First-principles data

formula  symmetry  system  functional  remark  result  lab value
AgCdSb(110)  F-43m, #216  11.6 Å thick layer  DFT (PBE)  doubtful: it includes the strain energy of another functional's geometry  specific surface energy 0.4 J m⁻²  -
platinum(110)  Fm-3m, #225  4.2 Å thick layer  r2SCAN+rVV10  doubtful: it includes the strain energy of another functional's geometry  specific surface energy 2.6 J m⁻²  Pt (Fm-3m): mean surface energy 2.28 J/m² (solid at melting point)
BiBr6Sb  C2, #5  -  DFT (PBE)  -  reciprocal of the direction-averaged inverse hole effective mass 2.067 m_e  -
cubic strontium hafnium oxide  -  neutral Sr vacancy, 40-atom supercell  DFT (PBE)  -  mean radial shift ⟨Δr⟩ of the defect's first neighbours (negative if inward) 0.150 angstrom; largest atomic shift in the host crystal 0.150 angstrom  -